Calculated properties

α-GeTe, +2% uniaxial strain along [11-20] by TPSSh -> calculated E_g^dir 1.126 eV
MgSn2Pb2Te5 (space group R3m, No. 160) by DFT-HSE06 -> calculated E_g^dir 0.735 eV, hole effective mass (harmonic mean over directions) 0.115 m₀